Simulation summary

Q: What does DFT (r2SCAN) give for the Nb-Mn-Rh compound Nb2MnRh3 (Cmmm)?
A: The magnetic polarization J is 0.27 T and the spin polarization ratio at the Fermi level is -49 %.